Q: What does r2SCAN molecular dynamics give for the recoil ejection of SiH from the surface of H/Si(111) with one H atop every surface Si atom (0 K, 1.15 nm² cell, one trajectory: SiH kicked as a whole with 10.3 eV, 50° from the outward normal at random open azimuth, Si 1.50 Å below the topmost atom, 3 Si-Si bonds to the surface)?
A: The atomic-sphere magnetic moment of the SiH group at t = 9.97 fs is 0.00 μ_B, the atomic-sphere magnetic moment of the SiH group at t = 21.55 fs is 0.00 μ_B, the atomic-sphere magnetic moment of the SiH group at t = 34.84 fs is 0.00 μ_B, the atomic-sphere magnetic moment of the SiH group at t = 53.13 fs is 0.00 μ_B, the atomic-sphere magnetic moment of the SiH group at t = 72.89 fs is 0.19 μ_B and the atomic-sphere magnetic moment of the SiH group at t = 92.88 fs is 0.17 μ_B.